Simulation summary

Calculations on La₂Pd₄Ga₃Sn [P4̄m2] with DFT (r2SCAN) yield a width of the hyperbolic region of 0.00 eV and an avg. Im ε_inter for λ from 800 to 2500 nm of 44.
With DFT (r2SCAN), we obtain for Mg₂Zr₂Zn [I4/mmm] a width of the hyperbolic region of 0.00 eV and an avg. Im ε_inter for λ from 800 to 2500 nm of 40.
Calculations on Sr₂PdCu₃As₄ [P4̄m2] with DFT (r2SCAN) yield a width of the hyperbolic region of 0.00 eV and an avg. Im ε_inter for λ from 800 to 2500 nm of 31.
Calculations on Ba₂Mg₁₂Zn₅ [R3̄m] with DFT (r2SCAN) yield a width of the hyperbolic region of 0.00 eV and an avg. Im ε_inter for λ from 800 to 2500 nm of 54.